| Formula | Space group | System | Functional | Remark | Surface energy γ [J/m^2] |
|---|---|---|---|---|---|
| (1 0 0) WMoC surface | #29 | 6.0 Å slab | DFT (r2SCAN) | - | 3.17 |
| (11-20) Rb3OI surface | #194 | 7.7 Å slab | DFT-LDA | doubtful: it includes the strain energy of another functional's geometry | 0.15 |
| (0 0 1) Fe2Pd5 surface | #15 | 3.5 Å slab | DFT (r2SCAN) | doubtful: it includes the strain energy of another functional's geometry | 1.80 |
| (1 0 0) Rb2PdH4 surface | #136 | 8.7 Å slab | BEEF-vdW | doubtful: it includes the strain energy of another functional's geometry | 0.24 |